First-principles data

With N12, we obtain for wurtzite-derived Mg2PN3 (remark: without LO-TO splitting) a maximum zone-center phonon frequency (no LO-TO splitting) of 1001 cm-1.

Calculations on MoPt5 (Cmmm, No. 65) with r²SCAN (remark: without LO-TO splitting) yield a maximum zone-center phonon frequency (no LO-TO splitting) of 194 cm-1.

With PET-OMat-S+D3(BJ) (machine-learned potential), we obtain for ordered Sc0.75In0.25N (Pmmm, No. 47) (-1.2% biaxial strain in the (010) plane) (remark: without LO-TO splitting) a maximum zone-center phonon frequency (no LO-TO splitting) of 622 cm-1.

With MACE-MPA-0 (machine-learned potential), we obtain for CoPt4Ni (P4/mmm, No. 123) (remark: without LO-TO splitting) a maximum zone-center phonon frequency (no LO-TO splitting) of 228 cm-1.

With rVV10, we obtain for As2Se3 (Pnma, No. 62) (remark: without LO-TO splitting) a maximum zone-center phonon frequency (no LO-TO splitting) of 250 cm-1.

Calculations on Sr2CdSb2 (Cmc21, No. 36) (-0.5% uniaxial strain along [001]) with PBEsol (remark: without LO-TO splitting) yield a maximum zone-center phonon frequency (no LO-TO splitting) of 155 cm-1.

Calculations on YSeO3F (P21/m, No. 11) (+1.5% uniaxial strain along [100]) with PBEsol (remark: without LO-TO splitting) yield a maximum zone-center phonon frequency (no LO-TO splitting) of 838 cm-1.

Calculations on ordered Ga0.4Al0.6As (C2, No. 5) with PET-OMAD-S (machine-learned potential) (remark: without LO-TO splitting) yield a maximum zone-center phonon frequency (no LO-TO splitting) of 347 cm-1.